Simulation summary

Compound  Symmetry  Case  Functional  Result
CTiV  P-3m1, #164  4/4 superlattice  DFT (PBEsol)  volume 11.7 Å3/atom
PbSnMo  Ima2, #46  -  PET-OMat-S (machine-learned potential)  G$_H$ 58.75 GPa; E$_{VRH}$ 147.0 GPa; highest phonon frequency at q = 0 for the cell used in the calculation 199.6 cm⁻¹; E$_{mix}$ (ref. MoSn$_2$ and MoPb$_2$, both I4/mcm) 13.24 meV/atom; ν (Hill average) 0.251; v$_L$ (polycrystal) 4.098 km/s
CsRbH2I4  I422  -  SOGGA11-X  calculated VBM–CBM gap 5.99 eV
CuSrGe$_2$  R-3m, #166  -  HSE06 hybrid DFT  D(E) averaged from about 0.2 eV below to about 0.2 eV above E$_F$ 0.253 states/eV per atom; mean Fermi speed 8.402 10⁵ m/s